Q: What does ωB97X-D3(BJ) give for gaseous Si(iBu)Cl2 (name: dichloro(isobutyl)silicon)?
A: The zero-point energy E$_{ZP}$ is 3.444 eV.

Task: estimate the ωB97X-D3(BJ) result for gaseous RuCpCl(CO)⁺ (doublet, cation of: carbonylchloro(cyclopentadienyl)ruthenium).
Answer: zero-point energy E$_{ZP}$ 2.595 eV

Task: estimate the ωB97X-D3(BJ) result for gaseous SnMe3(NMe2)⁻ (doublet, anion of: (dimethylamido)trimethyltin) (remark: the ion is at best metastable).
Answer: zero-point energy E$_{ZP}$ 5.055 eV

Task: estimate the ωB97X-D3(BJ) result for gaseous ZrCl3(SMe) (name: trichloro(methanethiolato)zirconium).
Answer: zero-point energy E$_{ZP}$ 1.178 eV

Q: What does ωB97X-D3(BJ) give for gaseous FeI2(CO)⁺ (quartet, rearranged, cation of: carbonyldiiodoiron)?
A: The zero-point energy E$_{ZP}$ is 0.238 eV, the lowest harmonic vibrational frequency is 39 cm^-1 and the highest vibrational frequency in the harmonic approximation is 2337 cm^-1.

Q: What does ωB97X-D3(BJ) give for gaseous SnH2(OMe)⁻ (singlet, anion of: dihydrido(methoxo)tin)?
A: The zero-point energy E$_{ZP}$ is 1.420 eV, the lowest harmonic vibrational frequency is 139 cm^-1 and the highest vibrational frequency in the harmonic approximation is 2961 cm^-1.

Q: What does ωB97X-D3(BJ) give for gaseous SiMe3(NCO)⁺ (doublet, cation of: (isocyanato)trimethylsilane)?
A: The zero-point energy E$_{ZP}$ is 3.341 eV.

Q: What does ωB97X-D3(BJ) give for gaseous RuCpH(CO)⁺ (doublet, cation of: carbonyl(cyclopentadienyl)hydridoruthenium)?
A: The zero-point energy E$_{ZP}$ is 2.779 eV.

Task: estimate the ωB97X-D3(BJ) result for gaseous SeCl(SH) (name: chloro(sulfanyl)selenium).
Answer: zero-point energy E$_{ZP}$ 0.311 eV

Q: What does ωB97X-D3(BJ) give for gaseous TeCl4⁺ (doublet, cation of: tellurium tetrachloride)?
A: The zero-point energy E$_{ZP}$ is 0.130 eV, the lowest harmonic vibrational frequency is 86 cm^-1 and the highest vibrational frequency in the harmonic approximation is 443 cm^-1.

Q: What does ωB97X-D3(BJ) give for gaseous TeMe(vinyl) (name: methyl(vinyl)tellurium)?
A: The zero-point energy E$_{ZP}$ is 2.165 eV.

Q: What does ωB97X-D3(BJ) give for gaseous CF3CH2OH⁺ (doublet, cation of: 2,2,2-trifluoroethanol)?
A: The zero-point energy E$_{ZP}$ is 1.538 eV.

Task: estimate the ωB97X-D3(BJ) result for gaseous Mo(cod)⁺ (quartet, cation of: (1,5-cyclooctadiene)molybdenum) (remark: a ground state's spin is unsure).
Answer: zero-point energy E$_{ZP}$ 4.975 eV

Q: What does ωB97X-D3(BJ) give for gaseous TeCl(SH)⁺ (doublet, cation of: chloro(sulfanyl)tellurium)?
A: The zero-point energy E$_{ZP}$ is 0.295 eV.

Task: estimate the ωB97X-D3(BJ) result for gaseous CuCp(PMe3) (name: (cyclopentadienyl)(trimethylphosphine)copper).
Answer: zero-point energy E$_{ZP}$ 5.414 eV

Q: What does ωB97X-D3(BJ) give for gaseous SiHBr2 (name: dibromosilyl radical)?
A: The zero-point energy E$_{ZP}$ is 0.284 eV.